{"compound": "SnCr3", "space_group": "#223", "method": "PBEsol", "remark": "without LO-TO splitting", "highest zone-center phonon [cm-1]": 300}
{"compound": "Cu3Ag5", "space_group": "#10", "method": "r²SCAN", "volume [Å³/atom]": 15}